DFT results

Q: What does SCAN+rVV10 give for Cs2Rb2K4PdPt3Te8 in P1 (remark: doubtful: it includes the strain energy of another functional's geometry)?
A: The E_f is -0.93 eV per atom.

Task: estimate the MACE-MPA-0 (machine-learned potential) result for SrCaYO3 in C2/m.
Answer: E_f -2.93 eV per atom

Q: What does r²SCAN+D3(BJ)-ATM give for PdRh2Si2 in P4/mbm (remark: doubtful: it includes the strain energy of another functional's geometry)?
A: The E_f is -0.77 eV per atom.

Task: estimate the PBEsol+D3(BJ) result for Zn2GeSiAs4 in I-4.
Answer: E_f -0.10 eV per atom

Q: What does PET-OMat-S (machine-learned potential) give for Ti3FeCoZn in I4/mmm?
A: The E_f is -0.32 eV per atom.

Task: estimate the DFT-PBEsol result for Pt2BaAsSb in P21/m.
Answer: E_f -0.84 eV per atom

Task: estimate the DFT (LDA) result for antimony thiophosphate (SbPS4) in C2221 (remark: doubtful: it includes the strain energy of another functional's geometry).
Answer: E_f -0.26 eV per atom

Task: estimate the r²SCAN+rVV10 result for Cd5SSe4 in I-4m2.
Answer: E_f -0.74 eV per atom